Compound & System & Theory & Remark & Result \\
\hline
Mn replacing Ti at the bcc Ta(110)/C54 TiSi$_2$(001) coincidence interface & solute coverage of one atom per 1.18 nm², 6 surface cells matched to 15, twisted by 10.7°, Ta under 1.6% and 0.2% strain, shortest axis taken as a and longest as c & RPBE & not checked against measurements; an idealized interface, with no sites tried inside the Ta & ΔE$_{seg}$ for the lowest-energy segregation site, bulk TiSi$_2$ substitutional reference (negative = attractive) -0.70 eV \\
Si→Co substitution at the coincident-site-lattice interface of C54 TiSi$_2$(001) and TiN(111) with Ti termination & Si-site substitution at 1.2 Å from the interface plane, 1.38 nm² of interface per solute atom, supercell of 7:19 surface unit cells, rotated 4.2°, strain on TiN -3.1% and -3.6%, cell setting with a shortest and c longest & r2SCAN & not checked against measurements; an idealized interface, with no sites tried inside the TiN; may depend strongly on the coverage; the host has moments that may be an artifact; the interface was relaxed in a higher electronic state & E$_{seg}$ relative to a substitutional site in bulk TiSi$_2$ (negative if bound) -0.99 eV \\
Co_Si at the coincidence-site interface between C54 TiSi$_2$(001) and 3C-SiC(111) terminated by Si & substituting on the most compressed Si site, one solute atom per 0.59 nm², matched at 3:7 surface cells, rotated by 10.7°, SiC strained by 1.6% and 1%, with a the shortest axis and c the longest & r2SCAN & not checked against measurements; an idealized interface, with no sites tried inside the SiC; the solute relaxes over 1 Å off that site & E$_{seg}$ relative to a substitutional site in bulk TiSi$_2$ (negative if bound) -1.26 eV \\
substitutional Al on Si sites at the (101) twin boundary of C54-TiSi$_2$ & on the Si site 2.1 Å from the boundary plane, 1 solute atom per 0.80 nm², a < b < c setting & r2SCAN & not checked against measurements & E$_{seg}$ relative to a substitutional site in bulk TiSi$_2$ (negative if bound) -0.08 eV \\
Mn substituting for Si at the coincidence interface of C54 TiSi$_2$(001) with N-terminated wurtzite AlN(000$\bar{1}$) & solute coverage of one atom per 0.79 nm², surface unit cells matched 4:9, relative rotation 0.1°, 2.5% and 1.9% strain on AlN, a < b < c setting & PBEsol & not checked against measurements; an idealized interface, with no sites tried inside the AlN & ΔE$_{seg}$ for the lowest-energy segregation site, bulk TiSi$_2$ substitutional reference (negative = attractive) -1.66 eV \\
cobalt substituted on a Ti site at the CSL interface between C54-type TiSi$_2$(001) and bilayer graphene & substituting on the most compressed Ti site, one solute atom per 0.59 nm², matched at 1:4 surface cells, rotated by 0.1°, graphene strained by -2.8% and -3.4%, with a the shortest axis and c the longest & r2SCAN+rVV10 & not checked against measurements; an idealized interface, with no sites tried inside the graphene & E$_{seg}$ relative to a substitutional site in bulk TiSi$_2$ (negative if bound) -0.16 eV \\